Simulation summary

monoclinic HfO2, vanadium dopant on a Hf site, charge -2, spin 3/2, about C1 symmetry, nucleus: O with 3 Hf at 2.07 to 2.12 Å, 2.67 Å from the atom with the most spin
functional: HSE06 hybrid DFT
¹⁷O A-tensor eigenvalue of smallest magnitude: -6.02 MHz
¹⁷O A-tensor eigenvalue of intermediate magnitude: -6.19 MHz
principal component of A(¹⁷O) with the largest absolute value: -9.38 MHz
core spin-polarisation contribution to A_iso(¹⁷O): 0.60 MHz